Task: estimate the DFT-r2SCAN result for the 91 O atoms in amorphous In-Ga-Zn oxide (In:Ga:Zn = 2:1:2) (defect-free, quenched sample 6) (remark: not checked against measurements; a learned potential made the glass).
Answer: standard deviation over atoms of the initial-state O 1s shift 0.36 eV, lowest initial-state O 1s binding-energy shift (relative to their mean) -0.93 eV and highest initial-state O 1s binding-energy shift (relative to their mean) 0.73 eV

Task: estimate the DFT-r2SCAN result for the 96 O atoms in a-InGaZnO₄ obtained at a quenching rate of 3 K ps⁻¹ (quenched, defect-free, sample ID 6) (remark: not checked against measurements; a learned potential made the glass).
Answer: standard deviation over atoms of the initial-state O 1s shift 0.35 eV, lowest initial-state O 1s binding-energy shift (relative to their mean) -0.63 eV and highest initial-state O 1s binding-energy shift (relative to their mean) 0.91 eV